Simulation summary

Crystal; Space group; Method; Result
orthorhombic CuLa2PdZn4; Amm2; DFT-PBEsol; "D(E) averaged from about 0.2 eV below to about 0.2 eV above E_F 0.465 states/eV per atom; G_Hill 29.25 GPa; Hill-averaged Young's modulus 78.36 GPa; Poisson's ratio (Hill) 0.339; longitudinal wave speed c_L in a polycrystal 3.920 km s⁻¹; polycrystalline shear wave velocity 1.933 km s⁻¹"
orthorhombic Ge3Hg4Si; Pmm2; DFT-r2SCAN; D(E) averaged from about 0.2 eV below to about 0.2 eV above E_F 0.478 states/eV per atom